Simulation summary

Task: estimate the hybrid DFT (HSE06) result for a Ba-on-Sr substitution (BaSr) in strontium scandium arsenide (SrScAs) (space group #139) (1 in 10).
Answer: DOS within ~0.4 eV of E$_{F}$ 0.781 states/eV per atom

Task: estimate the r²SCAN+SOC result for a Ge-on-As substitution (GeAs) in Nb$_{3}$AsTe$_{3}$ (space group #176) (1 in 6).
Answer: DOS within ~0.4 eV of E$_{F}$ 0.407 states/eV per atom

Q: What does hybrid DFT (HSE06) give for a magnesium ditelluride(010) slab (space group #58) (14.1 Å film)?
A: The ionization energy is 5.2 eV.

Q: What does PET-OMat-S (machine-learned potential) give for Sn$_{5}$SSe$_{4}$ (space group #12)?
A: The mean atomic volume is 27 Å^3/atom.

Q: What does PBEsol+DMFT give for La$_{3}$NiInSbS$_{6}$ (space group #1) (middle pair) (remark: not the ground state)?
A: The maximum long-time d-shell magnetic moment in the paramagnetic phase is 0.779 Bohr magnetons and the largest instantaneous d-electron local moment is 1.054 Bohr magnetons.

Task: estimate the hybrid DFT (HSE06) result for the (110) surface of Ta-Pt compound Ta$_{3}$Pt$_{4}$ (space group #139) (4.7 Å film).
Answer: calculated electronic band gap 0.0 eV

Task: estimate the r²SCAN+rVV10 result for a Ru-on-Rh substitution (RuRh) in strontium indium rhodium oxide (Sr$_{3}$InRhO$_{6}$) (space group #167) (1 in 4) (remark: doubtful: the cell isn't fully relaxed).
Answer: net spin magnetisation per cell 1 Bohr magnetons and largest local magnetic moment (spin contribution) 0.703 Bohr magnetons

Task: estimate the r²SCAN+D3(BJ)-ATM result for the (11$\bar{2}$0) surface of barium molybdenum fluoride (BaMoF$_{6}$) (space group #166) (7.5 Å film).
Answer: calculated electronic band gap 0.8 eV

Q: What does r²SCAN+D3(BJ) give for a free-standing 2D crystal of Bi$_{5}$SbS$_{3}$Te$_{6}$ (space group #8) (2 layers)?
A: The average electron effective mass is 0.16 mₑ.

Q: What does PBEsol+DMFT give for a La$_{2}$Fe$_{2}$P$_{2}$N(110) slab (space group #12) (6.9 Å film)?
A: The maximum long-time d-shell magnetic moment in the paramagnetic phase is 0.723 Bohr magnetons, the largest instantaneous d-electron local moment is 1.906 Bohr magnetons and the quasiparticle mass enhancement is 1.517.

Q: What does optB88-vdW give for a neutral Pt vacancy (site 4 of 4) in Pt4S3Te5 (space group P3m1) (36-atom cell)?
A: The DOS within ~0.4 eV of E$_{F}$ is 0.393 states/eV per atom.

Task: estimate the PET-OMAD-S (machine-learned potential) result for hafnium iridium gallium germanide (Hf$_{3}$Ir$_{3}$GaGe$_{2}$) (space group #189).
Answer: lowest Γ-point phonon frequency excluding acoustic modes (imaginary reported as negative) 17.30 1/cm